PET-OMat-S+D3(BJ) (machine-learned potential) gives a neutral gallium antisite on the indium site (GaIn) in InGaSSe in P-6m2, no. 187 (relative to the pure elements, supercell of 32 atoms) a defect formation energy of -0.15 eV.

LDA gives HfTiN2 (001) in Pmmn, no. 59 (film 5.3 angstroms in thickness) an E_vac − EF of 3.38 eV.

PBE predicts that a neutral zirconium vacancy (VZr) (site 2 of 2) in HfZr3O8 in P-42m, no. 111 (relative to the pure elements, supercell of 24 atoms) has a defect formation energy of 15.94 eV.

LDA gives GeSnSSe (11-20) in R3m, no. 160 (film 8.0 angstroms in thickness) a calculated min. direct gap of 0.842 eV.

MACE-MPA-0 (machine-learned potential) predicts that Ta3Nb3AsP5 in Cm has a volume per atom of 15.8 Å³ per atom.

PBE predicts that CaF2-type nickel disilicide (111) (film 6.3 angstroms in thickness) has a surface energy γ of 1.03 J m⁻².

HSE06 gives the (110) surface of MgO in Fm-3m (7.5 Å film) a calculated band gap Eg of 3.26 eV. As measured, bulk MgO (Fm-3m) has a band gap of 7.8 eV (direct).

r²SCAN predicts that antimony on the tin site (SbSn) (next to 4 Ge) in Sn2SiGe3 in P3m1, no. 156 (substituted fraction x = 1/8) (remark: doubtful: it includes the strain energy of another functional's geometry) has a substitutional energy of 0.63 eV.

PBEsol predicts that Ru4CoNiAl6 (010) in Cmmm, no. 65 (film 18.5 angstroms in thickness) has an E_vac − EF of 4.87 eV.

r²SCAN predicts that TaV3O8 in C2/m, no. 12 has a density of electronic states g(E) within roughly 0.4 eV on either side of the Fermi level of 0.372 states/eV per atom, a spin polarization near the Fermi level of 99.98 % and a largest on-site spin moment of 1.394 μB.

rSCAN gives CdHgTe2 (11-20) in P3m1, no. 156 (film 4.6 angstroms in thickness) (remark: doubtful: it includes the strain energy of another functional's geometry) a surface energy γ of 0.15 J m⁻².

PBEsol predicts that InGa3N4 in Cm, no. 8 has an E_form of -0.42 eV/atom.